DFT results

Task: estimate the HISS result for HfCo2NiO6 (space group R3, #146).
Answer: calculated energy gap 3.53 eV

Q: What does HSE06 give for CdCu2GeTe4 (space group I-42m, #121) (+2% uniaxial strain along [001])?
A: The calculated energy gap is 0.63 eV.

Task: estimate the SOGGA result for Lu2NBi (space group P4/nmm, #129).
Answer: calculated energy gap 0.00 eV

Task: estimate the r2SCAN result for CdSr4O5 (space group C2/m).
Answer: calculated energy gap 2.99 eV